Boltzmann equation in PBEsol gives Ag₂ZnGeTe₄ (I4̄, #82) (temperature: 300) a mean relative phonon linewidth at room temperature (BTE, PBEsol) of 3.23 % and a fraction of lattice thermal conductivity due to wave-like tunneling at room temperature from the Boltzmann transport equation with PBEsol of 3.95 %. r²SCAN predicts that CaFeTeO₆ (C2, #5) has a computed bandgap of 0.9 eV. r²SCAN gives MgAg₂In (Fm3̄m, #225) a magnetization M of 0.0 μB/atom. r2SCAN+rVV10 predicts that CuSbS₃ (P2₁/c, #14) has a crystal density of 4.06 g/cm3, a decomposition energy ΔEd (compound minus competing phases) of 152 meV/atom and an energy of cohesion of 3.37 eV atom⁻¹. G0W0@r2SCAN predicts that Zr₄NbZn₃ (P4/mmm, #123) (start: r²SCAN) has a G0W0 electron lifetime at 2 eV of 5.4 fs, a G0W0 electron inelastic mean free path at 2 eV of 1.8 nm, a hot-hole lifetime at 2 eV (G0W0) of 2.5 fs, an inelastic scattering length of holes at 2 eV in the G0W0 approximation of 0.8 nm and a G0W0 electron inelastic mean free path at 5 eV of 0.4 nm. r2SCAN+rVV10 predicts that ScInS₃ (Cmc2₁, #36) (remark: without LO-TO splitting) has a highest phonon wavenumber at q = 0 (without LO–TO splitting) of 372 cm-1. r2SCAN+rVV10 gives the (105) surface plane of Fe₂Zn (I4/mmm, #139) a workfunction of 4.4 eV. Boltzmann equation in r2SCAN predicts that Mg₂CdZn₂S₅ (I4̄m2, #119) has a relative coherence contribution to the lattice thermal conductivity at room temperature (BTE, r2SCAN) of 1.60 %, a lattice thermal conductivity anisotropy ratio κ_max/κ_min at room temperature (BTE, r2SCAN) of 1.69, a minimum principal component of κph(300 K) from the BTE at the r²SCAN level of 6.31 W/mK, a mean relative phonon linewidth at room temperature (BTE, r2SCAN) of 1.39 %, an average lattice thermal conductivity at room temperature from the Boltzmann transport equation with r2SCAN of 9.19 W/mK and a direction-averaged κL (r2SCAN, 300 K, 20 nm grains) of 2.71 W/mK.